Calculated properties

CsLiS in P4/nmm, No. 129 / PET-OMAD-S (machine-learned potential) / volume: 25 Å³/atom